Simulation summary

Th6Mn23-type Hf₆Co₂₃
functional: r2SCAN meta-GGA
remark: the magnetic order is undecided
maximum local moment m_max: 2.15 Bohr magnetons
μ0M: 1.04 T
modulus of the electron spin polarization P(EF): 26 %
observed: saturation moment per atom = 0.523 μB (Th6Mn23 type)

MgTaN₂ [P6₃/mmc]
functional: r2SCAN meta-GGA
E_f: -1.30 eV per atom

Ta₃Nb₃V₂Ir₈Ge₈ [Pmm2]
functional: r2SCAN meta-GGA
net magnetic moment μ: 0.00 μB/atom

CdTe2 [Pa-3], temperature: 600, carriers: holes, doping: 19
functional: strained cells' stresses (r2SCAN+rVV10)
longitudinal elastic constant cl (input to AMSET): 70 GPa

Be₂B₃C₂N₇ [P1]
functional: Pollmann-Büttner model on r2SCAN+rVV10, with the ions' screening
direct exciton binding energy including phonon screening: 0.2778 eV
direct exciton radius including ionic screening: 4.3 Å

Ba₄Fe₄O₁₁ [I4/mmm]
functional: r2SCAN meta-GGA
V/N: 13.2 Å³/atom

Nb6Mo3PtIn2 [P42/mmc], (101) surface
functional: r2SCAN meta-GGA
work function: 4.04 eV

Li₂MgTa₂Nb₂O₈ [P2/m], (001)-oriented surface
functional: r2SCAN meta-GGA
valence band maximum below the vacuum level: 1.51 eV

Mo₃GeSi₅ [Fmm2], spin-orbit: if heavy
functional: r2SCAN meta-GGA
lowest principal value of ρe-ph at 300 K from r2SCAN with any correction for spin-orbit interaction: 12.53 μΩ·cm
maximum-to-minimum directional resistivity ratio from r2SCAN with any spin-orbit coupling correction: 1.44
phonon-limited resistivity at 77 K from the Ziman formula (r2SCAN, including any spin-orbit correction): 1.16 μΩ·cm
(1/ρ)(dρ/dT) of the phonon-limited resistivity at 300 K in r2SCAN with any SOC correction: 0.427 % per K
r2SCAN Drude scattering time τ of electrons at 300 K, including any SOC correction: 62.0 fs
ħω_p (r2SCAN, incl. any SOC correction): 2.25 eV

IrTeSe [Pnma]
functional: r2SCAN+rVV10
crystallographic density Dx: 9.89 g/cm^3
E_hull (compound itself excluded from the hull): 25 meV/atom
cohesive energy Ec: 4.63 eV per atom

Ac₂Nb₂O₇ [Fd3̄m]
functional: r2SCAN meta-GGA
ratio of the second-largest to the largest principal plasma energy: 0.71
solar absorptance of a flat surface: 84 %
daylight transmittance at a film thickness of 10 nm: 93 %
plasmonic FOM (−Re ε/Im ε) at 633 nm: 0.00
reflectance at 633 nm: 10 %

delafossite CuCoO₂ [R3̄m], ISPIN = 1
functional: r2SCAN+U
E_f: -1.06 eV per atom

PtGeTe [P2₁3], carriers: electrons
functional: HSE06 hybrid DFT
min[E_CB2(k) − E_CB1(k)] for k near the CBM (HSE06, up to 5 eV): 0.00 eV

ordered Sn₀.₅Ge₀.₅Te [Pmc2₁]
functional: perturbation theory (r2SCAN)
high-frequency dielectric constant used as input to AMSET: 15.6

TlI₂ [P2₁/c]
functional: HSE06 hybrid DFT
calculated Eg: 1.74 eV

Y6Cu11O24 [P-1]
functional: r2SCAN+U
V/N: 11.1 Å³/atom